Computed values

HSE06 run on TlGeF2Br [P2_1/m], freestanding sheet, 2-layer stack (remark: doubtful: the cell may not be fully relaxed) finished: theoretical lowest direct band-gap energy E_dir = 3.335 eV